compound  symmetry  case  functional  remark  result  experimental value
Pd2Si5GeP4  P1  -  HISS  -  directionally averaged hole effective mass (harmonic mean) 0.308 mₑ; energy of mixing ΔE<sub>mix</sub> (reference states: PdSi<sub>3</sub>P<sub>2</sub> and PdGe<sub>3</sub>P<sub>2</sub>, both in space group P1) 12.06 meV atom⁻¹  -
MgCuAgTiS4  I-4  -  AM05  -  directionally averaged hole effective mass (harmonic mean) 1.194 mₑ; energy of mixing ΔE<sub>mix</sub> (reference states: MgAg<sub>2</sub>TiS<sub>4</sub> and MgCu<sub>2</sub>TiS<sub>4</sub>, both in space group I-4) -1.503 meV atom⁻¹; elastic constant C<sub>11</sub> 84.41 GPa; elastic constant C<sub>12</sub> 61.20 GPa; elastic constant C<sub>13</sub> 64.52 GPa; elastic constant C<sub>33</sub> 83.11 GPa  -
K<sub>2</sub>TeI<sub>4</sub>  I4/mmm  -  GGA-PBEsol  -  directionally averaged hole effective mass (harmonic mean) 2.385 mₑ; modulus of rigidity (Hill average) 4.79 GPa; Young's modulus (Voigt–Reuss–Hill average) 12.29 GPa; elastic constant C<sub>11</sub> 25.90 GPa; elastic constant C<sub>12</sub> 5.72 GPa; elastic constant C<sub>13</sub> 2.88 GPa  -
SrCa<sub>5</sub>Se<sub>6</sub> (strontium calcium selenide)  C2/m  -  TM  -  directionally averaged hole effective mass (harmonic mean) 0.430 mₑ  -
β-CuI  P-3m1  2D sheet, 2L  rVV10  -  directionally averaged hole effective mass (harmonic mean) 0.512 mₑ  -
Sr<sub>2</sub>P<sub>2</sub>O<sub>7</sub>  C2/m  -  HLE16  doubtful  directionally averaged hole effective mass (harmonic mean) 3.996 mₑ  -
CaZnPH  R-3m  -  GGA-PBEsol  -  directionally averaged hole effective mass (harmonic mean) 0.264 mₑ; modulus of rigidity (Hill average) 50.28 GPa; Young's modulus (Voigt–Reuss–Hill average) 120.3 GPa; elastic constant C<sub>11</sub> 148.2 GPa; elastic constant C<sub>12</sub> 39.08 GPa  -
Zn2SiO4  R-3  -  HSE  -  directionally averaged hole effective mass (harmonic mean) 2.934 mₑ  -
TlGa3S4  I422  -  r²SCAN  -  directionally averaged hole effective mass (harmonic mean) 0.617 mₑ  -
PtCs2Cl2Br2  Pmm2, #25  -  GGA-PBEsol  doubtful  directionally averaged hole effective mass (harmonic mean) 4.089 mₑ  -
Hf2ZrPd4As4  I-42m  -  r²SCAN  -  directionally averaged hole effective mass (harmonic mean) 0.268 mₑ  -
Ag<sub>4</sub>SiSe<sub>4</sub>  Cm  -  GGA-PBEsol  doubtful: the gap is so narrow that the bands may be inverted  directionally averaged hole effective mass (harmonic mean) 0.964 mₑ  -
NbCoTe<sub>2</sub> (niobium cobalt telluride)  P3m1  -  r2SCAN+D3(BJ)  -  directionally averaged hole effective mass (harmonic mean) 1.966 mₑ  -
ZnSiP<sub>2</sub>  Fdd2  -  HSE  -  directionally averaged hole effective mass (harmonic mean) 0.306 mₑ  ZnSiP2 (I-42d): hole mass = 0.4 m_e (300 K, Hall effect)
ScSb3Se4Te2  Pm  -  DFT-LDA  -  directionally averaged hole effective mass (harmonic mean) 0.210 mₑ  -
Rb2ScSbTe4  P2/m  -  HSE  doubtful  directionally averaged hole effective mass (harmonic mean) 0.594 mₑ  -
BeCdSnSiP<sub>4</sub>  I-4  -  GGA-PBEsol  -  directionally averaged hole effective mass (harmonic mean) 0.236 mₑ; modulus of rigidity (Hill average) 42.76 GPa; Young's modulus (Voigt–Reuss–Hill average) 108.7 GPa; elastic constant C<sub>11</sub> 116.1 GPa; elastic constant C<sub>12</sub> 57.86 GPa; elastic constant C<sub>13</sub> 59.63 GPa  -
Ga<sub>2</sub>BN<sub>2</sub>As  Imm2  -  DFT-LDA  doubtful  directionally averaged hole effective mass (harmonic mean) 0.253 mₑ  -
Sr2Pt8Sb5P7  P1  -  r²SCAN  doubtful: the gap is so narrow that the bands may be inverted  directionally averaged hole effective mass (harmonic mean) 0.347 mₑ  -
CaSn<sub>2</sub>S<sub>5</sub> (calcium tin sulfide)  Pmmn  2D sheet, 2L  optB88-vdW  -  directionally averaged hole effective mass (harmonic mean) 0.709 mₑ  -
PbMn<sub>2</sub>Br<sub>6</sub> (lead manganese bromide)  C2/m  -  DFT-LDA  doubtful  directionally averaged hole effective mass (harmonic mean) 1.137 mₑ  -
Cs<sub>2</sub>SnBrI<sub>3</sub>  Immm  -  GGA-PBEsol  -  directionally averaged hole effective mass (harmonic mean) 0.125 mₑ; modulus of rigidity (Hill average) 5.08 GPa; Young's modulus (Voigt–Reuss–Hill average) 13.57 GPa; ν (Hill average) 0.336; polycrystalline P-wave velocity 2.217 km s⁻¹  -
NaSO<sub>2</sub>Br  P2<sub>1</sub>/m  -  GGA-PBEsol  -  directionally averaged hole effective mass (harmonic mean) 0.811 mₑ; modulus of rigidity (Hill average) 3.59 GPa; Young's modulus (Voigt–Reuss–Hill average) 9.81 GPa; ν (Hill average) 0.364; polycrystalline P-wave velocity 2.517 km s⁻¹  -
Cs2AlH5  P4/mmm  -  r²SCAN  -  directionally averaged hole effective mass (harmonic mean) 1.007 mₑ; modulus of rigidity (Hill average) 14.62 GPa; Young's modulus (Voigt–Reuss–Hill average) 35.04 GPa; elastic constant C<sub>11</sub> 42.05 GPa; elastic constant C<sub>12</sub> -0.16 GPa; elastic constant C<sub>13</sub> 11.20 GPa  -